First-principles data

With Boltzmann equation in r2SCAN, we obtain for ZnCdMg2S4 [No. 121] a share of the lattice thermal conductivity that is tunnelling between modes at 300 K by the Boltzmann equation in r2SCAN of 1.31 %, a ratio of the best direction's lattice thermal conductivity to the worst's at 300 K by the Boltzmann equation in r2SCAN of 1.34, a lattice thermal conductivity in its worst direction at 300 K by the Boltzmann equation in r2SCAN of 8.15 W/(m K), a mean width of the phonons, as a share of their frequency, at 300 K by the Boltzmann equation in r2SCAN of 1.17 % and a mean lattice thermal conductivity in r2SCAN at 300 K of 10.0 W/(m K).